| crystal | space group | system | functional | remark | electron affinity χ [eV] |
|---|---|---|---|---|---|
| Al2GaSb3(11-20) surface | P3m1 | t_film = 4.4 Å | GGA-PBEsol | - | 3.78 |
| iron(II) fluoride(0 0 1) surface | P4_2/mnm | t_film = 7.1 Å | GGA-PBE | not the ground state | 4.17 |